With EAM (force field), we obtain for NiAlCu2 [I-4m2] a volume of 12.9 A^3/atom.